Task: estimate the r2SCAN result for CoVSrP$_{2}$ [No. 119].
Answer: net spin moment 0.44 Bohr magnetons per atom

Q: What does PBEsol give for RuLa$_{2}$LiO$_{6}$ [No. 12]?
A: The net spin moment is 0.30 Bohr magnetons per atom.

Task: estimate the r2SCAN result for CoSr$_{2}$N$_{2}$O$_{8}$ [No. 12] (pressurized to 4 GPa).
Answer: net spin moment 0.23 Bohr magnetons per atom

Q: What does LDA give for ZnAuNi$_{2}$ [No. 123]?
A: The net spin moment is 0.10 Bohr magnetons per atom.